Calculated properties

We ran rev-vdW-DF2 on CH3CH2OH* → CH3CH2O* + H* on Mo(110) precovered with 10.7 CO/nm² (1.12 nm² cell) and found that its d(O–H) at the transition state for the bond being cleaved is 1.21 Å, its ν‡ (magnitude of the imaginary frequency, fixed slab) is 1012 cm-1, its net Bader charge of the adsorbate at the transition state is -0.23 e and its E_ZPE(TS) − E_ZPE(IS) is -0.20 eV.